Calculated properties

Task: estimate the Boltzmann equation in PBEsol result for YAG (Y3Al5O12) [Ia-3d] (temperature: 300).
Answer: average fractional linewidth Γ/ω at room temperature from the phonon BTE with PBEsol force constants 1.35 %

Q: What does r2SCAN give for Li₂VF₆ [P4₂/mnm]?
A: The heat of formation is -3.2 eV/atom.

Q: What does r2SCAN, intrinsic part, bands filled at 300 K give for PtSnTe [Pca21]?
A: The collinear spin Hall conductivity from r2SCAN with spins parallel to the spin current is 3 ħ/e S/cm and the spin Hall conductivity σSH from the r2SCAN meta-GGA is -6 ħ/e S/cm.

Task: estimate the r2SCAN result for ZrNbO₄ [C2/m].
Answer: net magnetization 0.0 Bohr magnetons per atom